At the LAK ΔSCF on r2SCAN geometries level, an In atom (neighbours O at 2.07, 2.09, 2.14, 2.19 and 2.24 Å; nearest metal In at 3.04 Å) in In-Ga-Zn oxide (amorphous, 1:1:2 metal atomic ratio) (defect-free, quenched sample 3) (remark: not checked against measurements; a learned potential made the glass) shows a core-level In 3d binding-energy shift (relative to its element's mean in the defect-free film) of 0.15 eV.

According to scalar-relativistic r2SCAN, an isolated pair of neutral S and Pd atoms (lowest electronic state found, head-on collision, by centre-of-mass energy) (remark: not checked against measurements) has a distance of closest approach (at 1 eV) of 1.631 Å, a distance of closest approach (at 3 eV) of 1.566 Å, a distance of closest approach (at 10 eV) of 1.429 Å, a distance of closest approach (at 30 eV) of 1.239 Å, a distance of closest approach (at 100 eV) of 1.002 Å and a distance of closest approach (at 300 eV) of 0.789 Å.

At the PBEsol ΔSCF on r2SCAN+rVV10 geometries level, a surface Zr atom (bonded to 6 O, and to O of the adsorbate; 1.5 Å below the adsorbate-free surface's top heavy atom; one of 2 alike) beside intact adsorbed RuO4 on hydroxylated m-ZrO2(-111) at a bridging OH coverage of 4.5 nm⁻² (coverage 0.75 per nm²) (remark: its lab check passed, but had no case like this; its calibration, in a metal, may not carry over; a bond of the surface opens; less sure for a transition metal in a compound) shows a core-level Zr 3d5/2 binding energy (from the vacuum level of the adsorbate-free surface, calibrated to one measured line) of 185.76 eV.

According to HSE06 (partly with r2SCAN force constants) + T-matrix and Boltzmann transport, substitutional Te (Te_C) in cubic carbon (C) (Fd-3m, #227) (charge +2, no free-carrier scattering) (remark: the same calculation in r2SCAN missed its lab check on dopants that give free carriers; rough, as it's largely extrapolated to long waves; from a small supercell, whose images affect the defect strongly) has a lattice thermal conductivity at 300 K (1e21 defects/cm³) of 120 W/(m K).